Calculated properties

[optB88-vdW] NaLiPo (P4/nmm), Cd substituting for Li, 1 in 8 (remark: doubtful: it includes the strain energy of another functional's geometry): substitution energy = 2.09 eV
[HSE06] Cd3STe2 (Imm2), Cl substituting for S, 1 in 5: substitution energy = 0.87 eV
[HSE06] scrutinyite (PbO₂), scandium on the lead site, 1 out of 8 (remark: doubtful: it includes the strain energy of another functional's geometry): substitution energy = -5.58 eV
[SevenNet-0 (machine-learned potential)] As4 Ga3 In1 (Pm), germanium on the arsenic site (site 3 of 4), 1 out of 16: substitution energy = 0.71 eV
[r²SCAN] HgTe (P3221), Mg substituting for Hg, 1 in 12: substitution energy = -1.43 eV
[r2SCAN+rVV10] Al1 As5 Ga2 In2 (I4̄m2), zinc on the indium site, 1 out of 6: substitution energy = 0.68 eV
[HSE06] Ge1 In3 Sr2 Zn4 (C222), gallium on the zinc site (site 2 of 3), 1 out of 12: substitution energy = -0.27 eV
[vdW-DF-C09] Ir1 Li1 O6 Pb2 (R3), gallium on the lead site (site 2 of 2), 1 out of 8 (remark: doubtful: it includes the strain energy of another functional's geometry): substitution energy = -0.46 eV
[r²SCAN] Ba3 La1 O12 Ti4 (P4/mmm), cesium on the barium site (site 2 of 3), 1 out of 6: substitution energy = 3.59 eV
[HSE06] AlB2-type YB₂, lead on the yttrium site, 1 out of 8: substitution energy = 4.25 eV
[r2SCAN+D3(BJ)] Pt1 Te2 (C2/m), niobium on the platinum site, 1 out of 12: substitution energy = 0.52 eV
[PBEsol] gupeiite (Fe₃Si), sodium on the iron site (next to 4 Fe and 4 Si), 1 out of 24: substitution energy = 3.72 eV